Computed values

Task: estimate the hybrid DFT (HSE06) result for Y2VPO8 (I-4m2) (remark: doubtful: it includes the strain energy of another functional's geometry).
Answer: energy of mixing from YPO4 and YVO4 in the I41/amd structure 6.087 meV/atom